Computed values

Formula, Space group, Theory, Remark, Formation enthalpy [eV atom⁻¹]
PbSnSSe, "Pmm2, No. 25", optB88-vdW, -, -0.7
ordered SnS1.5Te0.5, "Pm, No. 6", r²SCAN+rVV10, doubtful: it includes the strain energy of another functional's geometry, -0.4
RuRhZnSn, "F-43m, No. 216", r²SCAN+SOC, -, -0.3
Ta2Ti2C3, "R3m, No. 160", HSE, -, -0.8
SrAg2Ga, R-3m, r²SCAN, -, -0.3
Ga4N2AsSb, "Pmm2, No. 25", r²SCAN, -, -0.1
C9Si, "R3m, No. 160", PET-OMat-S (machine-learned potential), -, 0.3
BaPdH2, R-3m, vdW-DF-cx, -, -0.5
Nb2VS3, "R32, No. 155", PET-OMAD-S (machine-learned potential), -, -1.1
Ti3Fe6In2Ga, "Immm, No. 71", GGA-PBEsol, -, -0.2
W2Rh, "Fd-3m, No. 227", GGA-PBEsol, -, 0.4
SrCdNBr, "R-3m, No. 166", DFT-LDA, -, -1.1